First-principles data

Crystal; System; Functional; Remark; Result
the reaction AlHCl* → AlCl* + H* on W(110); -; RPBE//rev-vdW-DF2; no saddle, as the path falls straight to the products; maximum energy along the proposed reaction path, relative to the adsorbed reactant 0.06 eV
transfer of CH₂CHCH₂ from adsorbed Rh(CH₂CHCH₂) to the Rh(211) surface, leaving a Rh adatom; -; rev-vdW-DF2; "this method missed its lab check; no saddle was found on the path"; maximum energy along the proposed reaction path, relative to the adsorbed reactant 0.05 eV
reaction Cu(hfac)2* → Cu(hfac)* + hfac* on Al-terminated θ-CuAl2(001) precovered with 0.5 hfac per nm²; 1.83 nm² cell, hfac: hexafluoroacetylacetonate; optB88-vdW//rev-vdW-DF2; "the same calculation in rev-vdW-DF2 missed its lab check on clean surfaces' barriers; an adsorbed state may be short-lived; it may split as it lands; the surface itself rearranges; no saddle was found on the path; the top lies below the separated reactants or products"; maximum energy along the proposed reaction path, relative to the adsorbed reactant -0.03 eV
dissociation of adsorbed AlHCl into AlH* and Cl* on Al-terminated Al₃Ta(110); -; RPBE//rev-vdW-DF2; no saddle was found on the path; maximum energy along the proposed reaction path, relative to the adsorbed reactant 0.50 eV
dissociation step *Al(CH₃)₃ → *Al(CH₃)₂ + *CH₃ on F/Mo(110) with 7.1 F atoms per nm² already on the surface; 1.12 nm² of surface per periodic cell; rev-vdW-DF2; "this method missed its lab check on clean surfaces' barriers; the layer rearranges into a higher form than its reference, and a lower one may exist; no saddle, as the path falls straight to the products"; "maximum energy along the proposed reaction path, relative to the adsorbed reactant 0.06 eV; apparent barrier along the proposed path, referenced to the gas-phase reactant -1.41 eV"
ligand dissociation step CpAl(N(CH₃)₂) → Al(N(CH₃)₂) + Cp on NiAl(110) (Al/Ni-terminated, all species adsorbed); -; r2SCAN+rVV10//rev-vdW-DF2; "the same calculation in rev-vdW-DF2 missed its lab check; no saddle was found on the path"; maximum energy along the proposed reaction path, relative to the adsorbed reactant 0.93 eV
elementary step *Hf(NH)Cl → *Hf(HCl)N on the Hf/N-terminated (100) surface of HfN; -; rev-vdW-DF2; "this method missed its lab check; the program warned about an electronic state; probably too high; no saddle, and the path may rise further; a reactant or product has no intact minimum"; maximum energy along the proposed reaction path, relative to the adsorbed reactant 3.25 eV
NiI₂(ads) → NiI(ads) + I(ads) on Ni-terminated δ-Ni₂Si(100) (axes b < a < c); -; RPBE//rev-vdW-DF2; "no saddle, as the path falls straight to the products; the top lies below the separated reactants or products"; maximum energy along the proposed reaction path, relative to the adsorbed reactant -0.05 eV